Calculated properties

r2SCAN+rVV10 run on high-temperature BaSiO₃(001) covered by D8m W₅Si₃(101) finished: shortest distance across the interface = 2.11 angstrom, interface dipole Δ = 3.16 eV
r2SCAN+rVV10 run on tetragonal Zr₃GeO₈(001) covered by TiSi₂(010) [Cmcm] finished: shortest distance across the interface = 1.95 angstrom, interface dipole Δ = -0.06 eV
r2SCAN+rVV10 run on rhombohedral KLaO₂(0001) covered by hexagonal Tb(0001) finished: shortest distance across the interface = 4.36 angstrom, interface dipole Δ = 1.53 eV
r2SCAN+rVV10 run on monoclinic TaON(100) covered by cubic Ni₃Ge(100) finished: shortest distance across the interface = 1.90 angstrom, interface dipole Δ = -0.04 eV